- cubic BN, substitutional S impurity at the N site adjacent to a H interstitial, charge 0: DFT (r2SCAN) (remark: such values missed their lab check, which had only other elements) initial-state B 1s core-level shift ΔE_B with respect to the perfect crystal for the atom at 0.4 Å from the defect centre -0.85 eV, initial-state B 1s core-level binding-energy shift relative to the perfect crystal, averaged over 3 atoms 2.5 Å from the defect center 0.14 eV, initial-state B 1s core-level binding-energy shift relative to the perfect crystal, averaged over 3 atoms 2.8 Å from the defect center -0.05 eV, initial-state B 1s core-level shift ΔE_B with respect to the perfect crystal for the atom at 4.5 Å from the defect centre 0.22 eV